Simulation summary

* rubidium hydrosulfide (RbHS) in R3m, under 3 GPa: LDA (remark: doubtful: it includes the strain energy of another functional's geometry) enthalpy difference with respect to the Cmcm structure 18.78 meV atom⁻¹